DFT results

r²SCAN+rVV10 run on adsorbed MoO₂Cl₂ on fluorinated bixbyite-phase Y₂O₃(111) with an F density of 9.3 nm⁻², coverage 0.52 per nm², intact (remark: one of several forms of this termination) finished: shortest O_ads–Y_surf bond distance = 2.62 Å, shortest Cl_ads–Y_surf bond distance = 2.76 Å, shortest Mo_ads–O_surf bond distance = 1.89 Å, largest change in Mo–Cl bond distance upon adsorption = 0.364 Å, largest change in Mo–O bond distance upon adsorption = 0.056 Å